First-principles data

When CuI7 in Cm is calculated with r²SCAN+rVV10, the heat of formation is 0.00 eV per atom. When SrMg5Sn3 in Amm2 is calculated with r2SCAN, the heat of formation is -0.34 eV per atom. When HfBi2 in I4/mcm is calculated with r2SCAN, the heat of formation is -0.17 eV per atom. We ran HSE06 on Ba2PbHfO6 in R-3 and found that its heat of formation is -2.57 eV per atom.